{"formula": "La3MoO7", "sg": "Pmn21", "xc": "r2SCAN+U shifted to the HSE06 gap", "refractive index at long wavelengths": 2.25, "electronic permittivity": 5.07, "refractive index at 589 nm": 1.95, "birefringence at long wavelengths": 0.133, "birefringence at 589 nm": 1.117, "onset of direct absorption at 1 per μm [eV]": 1.73}
{"formula": "K3NaTl4Br8", "sg": "R-3m", "xc": "r2SCAN+rVV10 shifted to the HSE06 gap", "refractive index at long wavelengths": 1.90, "electronic permittivity": 3.63, "refractive index at 589 nm": 1.97, "birefringence at long wavelengths": 0.023, "birefringence at 589 nm": 0.027, "Abbe number": 21}
{"formula": "C7H6AgN5", "sg": "P21/c", "xc": "r2SCAN+rVV10 shifted to the HSE06 gap", "refractive index at long wavelengths": 1.94, "electronic permittivity": 3.75, "refractive index at 589 nm": 2.02, "birefringence at long wavelengths": 0.518, "birefringence at 589 nm": 0.619, "Abbe number": 15}
{"formula": "C16H10N4O8Zn2", "sg": "P21/c", "xc": "r2SCAN+rVV10 shifted to the HSE06 gap", "refractive index at long wavelengths": 1.77, "electronic permittivity": 3.13, "refractive index at 589 nm": 1.84, "birefringence at long wavelengths": 0.425, "birefringence at 589 nm": 0.521, "Abbe number": 13}
{"formula": "RbYSeS", "sg": "P63mc", "xc": "r2SCAN+rVV10 shifted to the HSE06 gap", "refractive index at long wavelengths": 2.19, "electronic permittivity": 4.81, "refractive index at 589 nm": 2.31, "birefringence at long wavelengths": 0.082, "birefringence at 589 nm": 0.109, "Abbe number": 14}
{"formula": "Rb2Re3Se6", "sg": "C2/c", "xc": "r2SCAN+rVV10 shifted to the HSE06 gap", "refractive index at long wavelengths": 2.88, "electronic permittivity": 8.31, "refractive index at 589 nm": 3.31, "birefringence at long wavelengths": 0.079, "birefringence at 589 nm": 0.114, "onset of direct absorption at 1 per μm [eV]": 2.12}
{"formula": "NaCaUBr6", "sg": "P-31c", "xc": "r2SCAN+U shifted to the HSE06 gap", "refractive index at long wavelengths": 1.79, "electronic permittivity": 3.22, "refractive index at 589 nm": 1.84, "birefringence at long wavelengths": 0.028, "birefringence at 589 nm": 0.033, "Abbe number": 18}
{"formula": "La3AgSnSe7", "sg": "P63", "xc": "r2SCAN+rVV10 shifted to the HSE06 gap", "refractive index at long wavelengths": 2.80, "electronic permittivity": 7.81, "refractive index at 589 nm": 3.09, "birefringence at long wavelengths": 0.024, "birefringence at 589 nm": 0.011, "onset of direct absorption at 1 per μm [eV]": 2.59}
{"formula": "NaMgHgSb", "sg": "F-43m", "xc": "r2SCAN shifted to the HSE06 gap", "refractive index at long wavelengths": 6.13, "electronic permittivity": 37.6, "refractive index at 589 nm": 2.73, "onset of direct absorption at 1 per μm [eV]": 0.77, "theoretical onset above band gap [eV]": 0.24, "onset of direct absorption at 10 per μm [eV]": 0.78}
{"formula": "HfTiSi2O8", "sg": "I-4m2", "xc": "r2SCAN shifted to the HSE06 gap", "refractive index at long wavelengths": 2.01, "electronic permittivity": 4.05, "refractive index at 589 nm": 2.06, "birefringence at long wavelengths": 0.064, "birefringence at 589 nm": 0.067, "Abbe number": 29}
{"formula": "C7H5MnNO5", "sg": "P21/c", "xc": "r2SCAN+rVV10 shifted to the HSE06 gap", "refractive index at long wavelengths": 1.76, "electronic permittivity": 3.09, "refractive index at 589 nm": 1.80, "birefringence at long wavelengths": 0.231, "birefringence at 589 nm": 0.257, "Abbe number": 22}
{"formula": "Ir2Se3 (iridium sesquiselenide)", "sg": "R-3c", "xc": "r2SCAN shifted to the HSE06 gap", "refractive index at long wavelengths": 4.08, "electronic permittivity": 16.7, "refractive index at 589 nm": 5.36, "birefringence at long wavelengths": 0.015, "birefringence at 589 nm": 0.175, "onset of direct absorption at 1 per μm [eV]": 1.52}
{"formula": "orthorhombic LuGaO3", "xc": "r2SCAN shifted to the HSE06 gap", "refractive index at long wavelengths": 1.99, "electronic permittivity": 3.97, "refractive index at 589 nm": 2.02, "birefringence at long wavelengths": 0.032, "birefringence at 589 nm": 0.034, "Abbe number": 53}
{"formula": "Ba2ZnCl6", "sg": "P21/c", "xc": "r2SCAN+rVV10 shifted to the HSE06 gap", "refractive index at long wavelengths": 1.78, "electronic permittivity": 3.18, "refractive index at 589 nm": 1.81, "birefringence at long wavelengths": 0.018, "birefringence at 589 nm": 0.019, "Abbe number": 45}
{"formula": "LiDyS2", "sg": "R-3m", "xc": "r2SCAN shifted to the HSE06 gap", "refractive index at long wavelengths": 2.32, "electronic permittivity": 5.37, "refractive index at 589 nm": 2.43, "birefringence at long wavelengths": 0.094, "birefringence at 589 nm": 0.115, "Abbe number": 16}
{"formula": "C20H28N2O10", "sg": "P-1", "xc": "r2SCAN+rVV10 shifted to the HSE06 gap", "refractive index at long wavelengths": 1.72, "electronic permittivity": 2.95, "refractive index at 589 nm": 1.76, "birefringence at long wavelengths": 0.364, "birefringence at 589 nm": 0.418, "Abbe number": 23}
{"formula": "CoTiF6", "sg": "C2/m", "xc": "r2SCAN+U shifted to the HSE06 gap", "refractive index at long wavelengths": 1.59, "electronic permittivity": 2.53, "refractive index at 589 nm": 1.62, "birefringence at long wavelengths": 0.011, "birefringence at 589 nm": 0.014, "Abbe number": 26}
{"formula": "Yb2(C2O4)(HPO3)2·4H2O", "sg": "P-1", "xc": "r2SCAN shifted to the HSE06 gap", "refractive index at long wavelengths": 1.56, "electronic permittivity": 2.42, "refractive index at 589 nm": 1.57, "birefringence at long wavelengths": 0.086, "birefringence at 589 nm": 0.089, "Abbe number": 73}
{"formula": "AgBSe2", "sg": "P-1", "xc": "r2SCAN+rVV10 shifted to the HSE06 gap", "refractive index at long wavelengths": 2.48, "electronic permittivity": 6.14, "refractive index at 589 nm": 2.79, "birefringence at long wavelengths": 0.278, "birefringence at 589 nm": 0.638, "onset of direct absorption at 1 per μm [eV]": 1.72}
{"formula": "LiVI4", "sg": "P-1", "xc": "r2SCAN+U+rVV10 shifted to the HSE06 gap", "refractive index at long wavelengths": 2.38, "electronic permittivity": 5.65, "refractive index at 589 nm": 2.11, "birefringence at long wavelengths": 0.280, "birefringence at 589 nm": 0.264, "onset of direct absorption at 1 per μm [eV]": 1.67}
{"formula": "Cs2Sb4S7", "sg": "P21/c", "xc": "r2SCAN+rVV10 shifted to the HSE06 gap", "refractive index at long wavelengths": 2.59, "electronic permittivity": 6.73, "refractive index at 589 nm": 2.93, "birefringence at long wavelengths": 0.365, "birefringence at 589 nm": 0.561, "onset of direct absorption at 1 per μm [eV]": 2.49}
{"formula": "ordered CsI0.375Br0.625", "sg": "R-3m", "xc": "r2SCAN+rVV10 shifted to the HSE06 gap", "refractive index at long wavelengths": 1.66, "electronic permittivity": 2.74, "refractive index at 589 nm": 1.68, "birefringence at long wavelengths": 0.002, "birefringence at 589 nm": 0.002, "Abbe number": 32}
{"formula": "AgHI", "sg": "C2/m", "xc": "r2SCAN+rVV10 shifted to the HSE06 gap", "refractive index at long wavelengths": 2.04, "electronic permittivity": 4.17, "refractive index at 589 nm": 2.12, "birefringence at long wavelengths": 0.069, "birefringence at 589 nm": 0.076, "Abbe number": 16}
{"formula": "LaCeTaN4", "sg": "Cmcm", "xc": "r2SCAN shifted to the HSE06 gap", "refractive index at long wavelengths": 3.34, "electronic permittivity": 11.2, "refractive index at 589 nm": 3.74, "birefringence at long wavelengths": 0.125, "birefringence at 589 nm": 0.718, "onset of direct absorption at 1 per μm [eV]": 1.20}